Q: What does r2SCAN give for tetragonal Sr2CuO4 (I4/mmm)?
A: The volume is 13.0 Å³/atom.

Q: What does r2SCAN give for rhombohedral MnPtBr6 (R-3) (remark: not the ground state)?
A: The mass per unit volume is 5.719 g/cm3, the average distance from each atom to its closest neighbor is 2.526 angstrom, the a is 6.466 angstrom, the c is 17.55 angstrom and the average Mn-site bond length (6 nearest neighbors) is 2.673 angstrom.

Task: estimate the r2SCAN result for cubic Na2SnH6 (Fm-3m).
Answer: volume 12.2 Å³/atom

Task: estimate the HSE06 result for trigonal GeSi2 (P-3m1) (under 1 GPa).
Answer: computed Eg 1.10 eV

Task: estimate the HISS result for tetragonal GdCuMnGe2 (I-4m2).
Answer: magnetic moment 2.25 μB/atom

Task: estimate the AM05 result for orthorhombic Ca2CdO3 (Immm) (remark: doubtful).
Answer: ε∞ (isotropic average) 4.868 and mean long-wavelength refractive index 2.206

Task: estimate the r2SCAN result for Sc3ZrSn2 (P-4m2).
Answer: electron-phonon resistivity at 300 K 87.4 μΩ·cm

Task: estimate the PET-OMAD-S (machine-learned potential) result for tetragonal Ta3ZrW2 (P4/mmm) (+2% axial strain in the [001] direction).
Answer: lowest zone-center optical phonon frequency (negative if imaginary) 62.90 cm^-1

Task: estimate the rSCAN result for TiAuAl (P-6m2).
Answer: formation enthalpy -0.50 eV atom⁻¹

Q: What does r2SCAN give for monoclinic ordered KI1.5Br0.5 (C2/m) (remark: doubtful)?
A: The directionally averaged hole effective mass (harmonic mean) is 3.719 m0.

Task: estimate the PET-OMat-S (machine-learned potential) result for Au5Si (P-62m).
Answer: lowest zone-center optical phonon frequency (negative if imaginary) -70.99 cm^-1

Task: estimate the PET-OMAD-S (machine-learned potential) result for BeMg2CdTe4 (Cm).
Answer: transverse acoustic velocity vT in polycrystalline form 1.798 km s⁻¹ and θD from elastic constants 192.4 K

Task: estimate the LDA result for MgCN2 (R-3m) (+2.25% biaxial strain in the (0001) plane).
Answer: volume 10.8 Å³/atom

Q: What does r2SCAN+SOC give for orthorhombic Nb3Ga (Pmmn)?
A: The formation enthalpy is -0.15 eV atom⁻¹.

Q: What does vdW-DF-C09 give for BaMg2H6 (P4/mmm) (remark: without LO-TO splitting)?
A: The highest phonon wavenumber at q = 0 (without LO–TO splitting) is 1702 cm^-1.

Q: What does r2SCAN give for tetragonal Mg2Sc2Cu (I4/mmm) (-0.5% axial strain in the [100] direction)?
A: The N(E) within ~0.2 eV of EF is 0.645 states/eV per atom.